Ir1 O6 Sc2 Sr1 (No. 4)
functional: r²SCAN
cell volume per atom: 11.8 Å^3/atom

manganese monogermanide (No. 191)
functional: r²SCAN
ΔHf: -0.10 eV atom⁻¹

NaCuSn2F10·2H2O (P1), (001) surface
functional: r²SCAN
remark: may be polar
surface energy per unit area: 0.27 J/m^2

perovskite-type RbNbO3 (Amm2)
functional: HSE
computed energy gap: 3.76 eV